Calculated properties

| crystal | space group | theory | electron Fermi surface complexity factor |
|---|---|---|---|
| rhombohedral silver metaniobate | R-3 | derived from a calculation of effective masses (r2SCAN on PBE0's structure, without spin-orbit coupling) | 3.3 |